Calculations on Ag₄Ba₂PbSn₃ (P-4m2) with PET-OMAD-S (machine-learned potential) yield a lowest optical phonon at the zone centre (negative if imaginary) of 12.09 cm⁻¹.